Simulation summary

1. As₂S₂Se in R3m, No. 160, fixed Sb₂S₂Se cell: HSE06+D3(BJ) calculated band-gap energy 0.64 eV; vs experiment: unstrained As2S2Se (amorphous): optical gap = 1.79 eV (298 K, glass; edge at 15% transmission, 0.178 cm thick (absorption about 8 cm-1), optical transmission)
2. Nb2VSi2 in P4/mbm: r2SCAN meta-GGA E_form -0.66 eV/atom
3. Ti₇Mo₆ in R-3m, No. 166, (0001) biaxial strain, ε∥ = +1.5%, ε⊥ = 0: r2SCAN meta-GGA near-Fermi-level density of states (DOS, window half-width ≈ 0.4 eV) 1.093 states/eV per atom, strain energy Es 8.789 meV/atom, mean in-plane stress (negative in compression) 5.982 GPa
4. Mg₂SnSe₄ in I-42m, No. 121: WC E_form -0.80 eV/atom